Computed values

We ran r²SCAN+rVV10 with HSE06 band edges on the β′-NbRu(101)/trigonal SrMg2As2(0001) contact, coincidence cell 2 (remark: this method failed a lab check: a barrier's change between two metals on one substrate) and found that its electron Schottky barrier is 0.454 eV and its hole Schottky barrier is 1.40 eV. When the interface between TiSi2 and CdZnTe2(001) is calculated with r²SCAN with HSE06 band edges (remark: this method failed a lab check: a barrier's change between two contacts on one III–V crystal; this method failed a lab check: a barrier's change between two nitrides or other such compounds on Si or Ge), the electron Schottky barrier is 0.708 eV and the hole Schottky barrier is 0.769 eV.